Simulation summary

formula  symmetry  case  method  remark  specific surface energy [J m⁻²]
(001)-oriented In4IrLa surface  Pmma  7.4 Å thick  SOGGA  doubtful: it includes the strain energy of another functional's geometry  1.10
(010)-oriented brannerite Ti2UO6 surface  -  5.6 Å thick  PBEsol  -  0.99
Ba3Al4  Immm  (010) surface, 12.7 Å film  LDA  doubtful: it includes the strain energy of another functional's geometry  0.78
Zr2Se  P63/mmc  (11-20) surface, 6.9 Å film  PBEsol  -  1.62
(110)-oriented ZnCrTi2 surface  P4/mmm  4.3 Å thick  HSE06  doubtful: it includes the strain energy of another functional's geometry  2.22
(11-20)-oriented ordered In0.75Al0.25Sb surface  P3m1  11.3 Å thick  rVV10  doubtful: it includes the strain energy of another functional's geometry  0.45
(110)-oriented Bi2Ni2ZrMg surface  I-42d  8.7 Å thick  PBEsol  -  1.29
(001)-oriented SnNiPd surface  P21/m  12.4 Å thick  PBEsol  -  0.96
(111)-oriented Pt3Rh surface  Pm-3m  4.5 Å thick  HSE06  doubtful: it includes the strain energy of another functional's geometry  1.82
(010)-oriented KCNSe surface  P21/c  3.7 Å thick  PBEsol  -  0.12
AgGa2Al3  C2/m  (010) surface, 13.0 Å film  mBEEF  doubtful: it includes the strain energy of another functional's geometry  0.78
(100)-oriented Pd2Sc3 surface  P4/mbm  7.3 Å thick  PBEsol  -  1.58
Y2GeSb  Cmcm  (001) surface, 8.2 Å film  PBEsol  -  1.15
(100)-oriented RuMo surface  C2  10.5 Å thick  PET-OMat-S (machine-learned potential)  -  2.60
(100)-oriented NiFeMn2 surface  I-4m2  7.0 Å thick  MEAM (force field)  -  1.90
(100)-oriented AlCr5 surface  Cmmm  8.2 Å thick  PBEsol  doubtful  2.97